compound, symmetry, case, theory, remark, result
polar orthorhombic (Pca21) HfO2 with In on 6.25% of the cation sites and Nb on 6.25% of the cation sites, -, "stress-free, one quasi-random Hf28In2Nb2O64 cell", DFT (PBEsol), not checked against measurements, lattice constant a 5.232 Å; lattice constant b 5.014 Å; lattice constant c 5.045 Å
one Al atom on free-standing graphene with a divacancy, -, where it lands, r2SCAN+rVV10, this method missed its lab check, distance from the sheet's mid-plane 2.07 Å
P63mc 4H-SiC with 1.56% substitution of Si by B (7.6×10²⁰ cm⁻³), -, "periodic array of neutral dopants, site beside 4 C (hexagonal), at the undoped r2SCAN lattice, site symmetry 3m, no spin-orbit coupling", HSE06 on r2SCAN geometries, "not checked against measurements; another form is close in energy, and other methods may prefer it", shift of the valence band edge on doping (aligned at the host's cores) 0.144 eV; spectral weight kept by the valence band edge 94 %; share of the valence band edge on B 1.2 %; shift of the conduction band edge on doping (aligned at the host's cores) 0.066 eV; spectral weight kept by the conduction band edge 99 %; share of the conduction band edge on B 0.1 %
zinc-blende SiGe, F-43m, "interstitial F next to interstitial O, an ordered alloy, charge +1, atom: O with 1 Si at 1.61 Å and 1 Ge at 1.85 Å, part of the defect", PBEsol ΔSCF on r2SCAN geometries, such values missed their lab check; one k-point can split like atoms by about 0.3 eV, core-level O 1s binding-energy shift (relative to interstitial O at charge 0) 0.64 eV
wurtzite GaN co-doped with Be (25% of cation sites) and Hf (25% of cation sites), -, "stress-free, one quasi-random Ga24Be12Hf12N48 cell", r2SCAN+rVV10, -, mean Bader charge of Ga 1.64 e; mean Bader charge of Be 1.73 e; mean Bader charge of Hf 2.35 e; mean Bader charge of N -1.84 e
single gas-phase pair of neutral Cr and Ge atoms, -, "lowest electronic state found, classical scattering by the repulsive part of the potential, by centre-of-mass energy", scalar-relativistic CCSD(T), not checked against measurements, momentum-transfer cross section (at 100 eV) 3.68 Å²; momentum-transfer cross section (at 300 eV) 2.24 Å²; momentum-transfer cross section (at 1000 eV) 1.14 Å²; momentum-transfer cross section (at 3000 eV) 0.580 Å²
amorphous InGaZnO4, -, "O atom (neighbours Ga at 1.82 Å (which has 3 O), Ga at 1.96 Å (5 O), In at 2.14 Å (6 O); 3.2 Å from the defect) at an O vacancy (charge +1; the missing O was bonded to 2 In and 1 Ga; nearest metals Ga at 1.9 Å, In at 2.1 Å, In at 3.0 Å, Ga at 3.7 Å and Ga at 3.7 Å)", DFT (r2SCAN), a learned potential made the glass; it may ionize in a larger cell; this form is never the stable one in HSE06, net s spin on the atom (in its PAW sphere) 0.004 electrons; net p spin on the atom (in its PAW sphere) 0.034 electrons
decomposition of SiF2* into SiF* and F* over Ni/Si-terminated NiSi(010) (lattice constants ordered b < a < c), -, -, rev-vdW-DF2, this method missed its lab check, activation barrier from the adsorbed reactant 0.19 eV; energy of the transition state relative to the gas-phase reactant -1.98 eV